First-principles data

Compound; Symmetry; Case; Method; Remark; Result
hexagonal TiAg2; #191; -; optB86b-vdW; -; net magnetic moment μ 0.00 μB/atom
rhombohedral NaSn; #166; start: HSE06; G0W0 from HSE06 with spin-orbit coupling; -; "energy margin of the topological classification (G0W0) 1.13 eV; signed inversion gap at the G0W0 level (negative when bands are inverted) -1.24 eV; lasting inversion energy E_inv at the G_0W_0 level -1.13 eV"
triclinic Pt2SnVSe6; #1; -; r2SCAN+rVV10; -; E_f -0.57 eV atom⁻¹
hexagonal CuFe3O5; #189; -; r2SCAN+U; -; volume 19.0 A^3/atom
Ni7Mn8O24; P3; -; HSE; -; "calculated smallest direct gap 2.38 eV; mass per unit volume 5.70 g/cc; energy above the convex hull of competing phases 56 meV/atom"
orthorhombic PrCoIn2; #65; -; r²SCAN; 4f moments left out; "maximum on-site magnetic moment 1.60 μ_B; saturation magnetic polarisation Js 0.00 T; absolute value of the spin polarization at EF 0.00 %; energy change from FM to the most stable non-FM ordering -35 meV per magnetic atom"
monoclinic Zr2TaBC2; #12; -; r²SCAN; -; net magnetic moment μ 0.00 μB/atom
monoclinic Ti2RuO7; #14; -; r2SCAN+rVV10; -; "maximum on-site magnetic moment 1.03 μ_B; saturation magnetic polarisation Js 0.00 T; absolute value of the spin polarization at EF 0.00 %; energy change from FM to the most stable non-FM ordering -101 meV per magnetic atom"
monoclinic Mg4Si2O7(NH2)(OH); #8; (10-1) facet; r2SCAN+rVV10; -; surface energy per unit area 0.90 J/m²
rhombohedral Al2VO4; #166; -; r²SCAN; the magnetic order is undecided; "maximum on-site magnetic moment 2.07 μ_B; saturation magnetic polarisation Js 0.00 T; absolute value of the spin polarization at EF 0.00 %"
cubic ScAg2Sn; #225; -; r²SCAN; -; net magnetic moment μ 0.00 μB/atom
WMo2O7; P21; -; r2SCAN+rVV10; -; "mass per unit volume 7.08 g/cc; energy above the convex hull of competing phases 10 meV/atom; cohesive energy (E_coh) 6.25 eV atom⁻¹; DOS at EF 0.11 per eV per atom"
trigonal Mn7Ti4O18; #143; -; r2SCAN+U; -; volume 10.9 A^3/atom
monoclinic YCF7; #14; -; r2SCAN+rVV10; -; volume 11.3 A^3/atom
monoclinic CaAuAlO4; #14; -; r²SCAN; -; "mass per unit volume 6.40 g/cc; cohesive energy (E_coh) 5.15 eV atom⁻¹"
orthorhombic Sn3O5; #61; -; r2SCAN+rVV10; -; E_f -1.82 eV atom⁻¹